Calculated properties

[rev-vdW-DF2] the reaction Hf(CpH)(NH2)Cl2* → Hf(CpH)Cl2* + NH2* on Hf/N-terminated HfN(100) (remark: this method missed its lab check): energy barrier for the surface reaction from the adsorbed initial state = 0.79 eV